[HSE06 on r²SCAN geometries] a-InGaZnO₄ at a low density of 5.24 g/cm³, O atom (bonded to 2 Ga and 1 Zn; 2.62 Å from the defect) at an O vacancy holding one H (charge -1; as H on metal; the missing O was bonded to 1 Ga and 2 Zn; nearest metals Zn at 1.6 Å, Ga at 1.7 Å, Zn at 2.1 Å, Zn at 2.8 Å and Zn at 3.7 Å) (remark: such values missed their lab check; a learned potential made the glass; it may ionize in a larger cell; metals trap two of the electrons, and in HSE06 such forms are almost never as stable as charge +1; the sign means little, as η is near 1): C_Q (e²qQ/h) of ¹⁷O = -5.47 MHz